First-principles data

When the Sr3MgTa2O9(10-1) surface (space group No. 14) is calculated with DFT-r2SCAN, the ionization energy is 4.37 eV.

We ran r2SCAN+D4 on the Sc3Ta2S10(001) surface (space group No. 12) and found that its surface energy is 0.16 J/m2.

We ran DFT-r2SCAN on ThPdSn (space group No. 62) and found that its calculated band gap is 0.00 eV.

When a neutral oxygen vacancy defect in CsAsO3 (space group No. 14) is calculated with r2SCAN+rVV10, the change of the net moment by a vacancy is 0.00 μB.

We ran HSE06 with spin-orbit coupling where it matters, over all directions on ordered Mg0.75Zn0.25O (space group No. 194) and found that its mean electron effective mass is 0.34 m_e.

We ran DFT-r2SCAN on RbBa2HfTaO7 (space group P4/mmm) and found that its net magnetic moment is 0.00 μB/atom.

When Ni6GeSe2 (space group No. 189) is calculated with DFT-HSE06, the volume is 13.5 Å³/atom.

When YNb2O6 (space group Pmc21) is calculated with DFT-r2SCAN, the density is 5.26 g/cm³, the energy above competing phases is 69 meV/atom, the cohesive energy is 6.95 eV/atom and the states at Fermi level is 0.20 per eV per atom.

We ran DFT-r2SCAN on K3W2O7 (space group No. 139) and found that its net magnetic moment is 0.00 μB/atom.

When Cs5Ir14O28 (space group No. 174) is calculated with DFT-r2SCAN, the density is 7.61 g/cm³, the energy above competing phases is 113 meV/atom, the cohesive energy is 4.81 eV/atom and the states at Fermi level is 0.38 per eV per atom.

When the SrPd5(10-11) surface (space group No. 191) is calculated with DFT-r2SCAN, the surface energy is 1.44 J/m2.

We ran DFT-r2SCAN on SrRuGe3 (space group No. 107) and found that its bulk modulus is 86 GPa.